## 4H-SiC (P6₃mc), Al_Si–Si_C pair, on the quasi-cubic site of C and the quasi-cubic site of Si, net spin 1 μB at charge 0 and 0 μB at charge -1
DFT-HSE06 results
remark: the pair isn't bound at some charges; such values missed their lab check
energy released on relaxing charge state 0 from the equilibrium geometry of charge state -1 to its own: 0.41 eV
Huang–Rhys factor on the q = 0 potential energy surface, starting from the q = -1 structure: 7.2
effective phonon frequency ħΩ for charge state 0 in the 0/-1 configuration coordinate diagram: 49 meV
energy released on relaxing charge state -1 from the equilibrium geometry of charge state 0 to its own: 0.44 eV
Huang–Rhys factor on the q = -1 potential energy surface, starting from the q = 0 structure: 7.1
effective phonon frequency ħΩ for charge state -1 in the 0/-1 configuration coordinate diagram: 55 meV

## the aqueous cleavage of the Si-O bond of Si(OH)F2-OSiH3 (a cluster model of SiO2) by OH⁻, 6 further explicit waters, etchant at 1 mol/L, associative path
r2SCAN-D4/SMD//B3LYP-D4 results
remark: this method missed its lab check
Gibbs free energy of the reactant complex relative to the separated reactants at 25 °C: -38.4 kJ/mol
free energy of the Si–O bond-forming transition state TS1 relative to the isolated reactants at 25 °C: -2.0 kJ/mol
G_rel of the 1st intermediate (adduct, T = 25 °C, referenced to separated reactants): -5.7 kJ/mol
G_rel of the 2nd TS (3 H transfers, T = 25 °C, zero at isolated reactants): -5.2 kJ/mol
relative free energy at 25 °C of the adduct formed as the second intermediate, with the sum of the isolated reactants set to zero: -55.8 kJ/mol
Gibbs free energy change from the isolated reactants to transition state 3 (silicon–oxygen bond scission) at 25 °C: -3.4 kJ/mol

## amorphous oxide of Ga and Zn in the atomic ratio 1:1, O atom (bonded to 2 Ga and 1 Zn; 2.98 Å from the defect) at interstitial H (charge -1; as a hydroxyl; nearest metals Zn at 2.2 Å, Ga at 2.5 Å, Zn at 2.5 Å, Zn at 2.7 Å and Ga at 3.0 Å)
HSE06 on r2SCAN geometries results
remark: such values missed their lab check; a learned potential made the glass; metals trap two of the electrons
NQCC C_Q for ¹⁷O: -5.12 MHz

## Ru (P63/mmc), cleavage through a sheet of Ge on Ru sites in the (0001) plane, 3.95 Ge per nm² or 1 per 4 primitive cells of the plane, neutral cell, cut between atomic planes 2.13 Å apart
RPBE on rescaled r2SCAN geometries results
remark: not checked against measurements; may be of another magnetic state
energy per unit cross-sectional area to cleave into two relaxed surfaces: 3.96 J/m2

## TaC (Fm3̄m), Pd_C center, rich limits set by the pure elements or spontaneous vacancies, ignoring other compounds
DFT-r2SCAN results
remark: not checked against measurements
heat of solution of bulk palladium at the Ta-rich limit: 3.42 eV
heat of solution of bulk palladium at the C-rich limit: 4.05 eV

## protolytic elimination of CH₄ from Sn(CH₃)₂I₂ + HI to form Sn(CH₃)I₃ in the gas phase
transition-state theory with Eckart tunneling on ωB97M-V//ωB97X-D3(BJ) results
remark: this method missed its lab check on rates
log10 k at 100 °C (high-pressure limit, k in cm³ molecule⁻¹ s⁻¹): -30.3
log10 k at 200 °C (high-pressure limit, k in cm³ molecule⁻¹ s⁻¹): -26.9
log10 k at 300 °C (high-pressure limit, k in cm³ molecule⁻¹ s⁻¹): -24.6
log10 k at 400 °C (high-pressure limit, k in cm³ molecule⁻¹ s⁻¹): -22.9

## one W adatom on 0.25 ML N/Rh(111)
DFT-PBEsol results
remark: the added element's arrangement is assumed
nearest-neighbour distance to N at the saddle point for the most facile hop: 1.83 Å
hTS of the easiest hop (zero at the clean surface's outermost atom): 0.65 Å
Bader charge at the transition state for the most favourable hop: 1.12 e
unsigned Hirshfeld spin moment of the adatom in the transition state for the easiest hop: 0.00 μ_B

## BN (F4̄3m), vanadium on the B site
DFT-HSE06 results
remark: this method missed its lab check on levels
spectral width of the emission at room temperature (e⁻ capture, initial q = +1): 0.63 eV

## amorphous In-Ga-Zn oxide (In:Ga:Zn = 4:1:1), Ga atom (bonded to 5 O; 3.70 Å from the defect) at an O vacancy (charge +2; the missing O was bonded to 4 In; nearest metals In at 2.2 Å, In at 2.4 Å, In at 2.5 Å, In at 2.7 Å and In at 3.6 Å)
HSE06 on r2SCAN geometries results
remark: such values missed their lab check; a learned potential made the glass
nuclear quadrupole coupling constant C_Q of ⁷¹Ga: 11.8 MHz

## amorphous oxide of In and Ga in the atomic ratio 1:5, Ga atom (with a share of the trapped electrons; neighbours O at 1.82, 1.86 and 1.91 Å; nearest metal Ga at 2.43 Å; 1.27 Å from the defect) at an O vacancy (charge 0; the missing O was bonded to 1 In and 2 Ga; nearest metals Ga at 1.3 Å, Ga at 1.8 Å, In at 2.4 Å, Ga at 3.3 Å and Ga at 3.6 Å)
LAK on r2SCAN geometries results
remark: such values missed their lab check; a learned potential made the glass
nuclear quadrupole coupling constant C_Q of ⁷¹Ga: -23.3 MHz
asymmetry ηQ of the quadrupole coupling tensor: 0.23

## Si₅₂N₅₆H₁₆ supercell representing Si-rich amorphous SiN:H with 13 at% H, reaction Si-N + HCl → Si-Cl + H-N of one molecule with one Si-N bond, at one 1.73 Å bond picked as typical, with the attacked Si bonded to 1 H, 2 N and 1 Si, and the leaving N to 3 Si at angles of 108° and 127° to the bond
PBE0-D3(BJ) on r2SCAN+rVV10 geometries results
remark: the same calculation in r2SCAN+rVV10 missed its lab check on reaction energies; the glass is a bond-switching model; the attacked bond doesn't fully break
reaction energy relative to the gas-phase molecule and the pristine glass (negative = exothermic): 0.79 eV

## α-cristobalite SiO₂(101) with 4.9 single Si-OH groups per nm², reaction O-La(iPrCp)2* + O3 → O-La(iPrCp)(iPrCpO3)* (oxidant's insertion; following O-H* + La(iPrCp)3 → O-La(iPrCp)2* + iPrCpH; the grafted La is bonded to two O and two OH of the surface), 1.63 nm² cell
rev-vdW-DF2//r2SCAN+rVV10 results
remark: not checked against measurements; an electron probably moves on adsorption; the reference surface relaxed to a lower form; the surface has already gained unpaired spins
adsorption energy prior to reaction, negative for binding: -0.81 eV

## O vacancy in the vicinity of the a-HfO₂/a-La₂O₃ interface, 5.4 Å into the amorphous HfO2 from interface 1, at a site bonded to 3 Hf
DFT-HSE06 results
remark: one site in one model; a metastable level; the carrier is trapped on other atoms nearby; this method missed its lab check; includes rebonding
charge transition level above the a-La₂O₃ VBM for -2 → -1, at the fixed geometry of the initial charge state: 2.45 eV
relaxation energy after the vertical transition from charge -2 to -1: 1.24 eV
total mass-weighted displacement, -1/-2: 29.7 amu^½ Å

## RuTi (Pm3̄m), Ca_Ti center
RPBE on r2SCAN geometries results
remark: not checked against measurements; may not be converged with the cell's size
Ca impurity formation energy, referenced to bulk Ca and bulk Ti: 2.83 eV

## amorphous Al2O3 with 7.2 OH per nm², band of the Al-O stretch of OH bonded to Al (one mode per cell) at the reacting site before the step O-H* + SiMe3(NMe2) → O-SiMe3* + HNMe2, 1.1 nm² cell
DFT-PBEsol results
remark: such values missed their lab check in r2SCAN+rVV10; one small patch, and a learned potential made the glass
harmonic vibrational frequency: 798 cm^-1

## InGaZnO₄ (amorphous), reaction Ga-O + NH3 → Ga-NH2 + H-O of one molecule with one Ga-O bond, at one 1.85 Å bond picked for a low product, with the attacked Ga bonded to 5 O, and the leaving O to 1 Ga and 2 In at angles of 97° and 150° to the bond
transition-state theory on r2SCAN+rVV10 results
remark: not checked against measurements; a learned potential made the glass; other bonds change too; the search is unsure in glasses with a metal; includes the molecule's move from another atom, where it may react more easily; the attacked bond doesn't fully break; no tunnelling or back reaction
decadic logarithm of the rate coefficient in s⁻¹ for a molecule in the site neighbouring the bond at 400 °C: 2.7
decadic logarithm of the rate coefficient in s⁻¹ for a molecule in the site neighbouring the bond at 900 °C: 7.2